According to DFT-PBEsol, cubic GaIrTiSr (space group F-43m) has a density of 9.416 g/cm³, a mean distance to the nearest neighbour of 2.834 Å, a lattice constant a of 6.545 Å and a mean distance from the Sr site to its 8 nearest neighbours of 2.834 Å.
According to DFT-HSE06, tetragonal Al4Zn3Ca (space group P4/mmm) has an energy of formation of -0.14 eV/atom.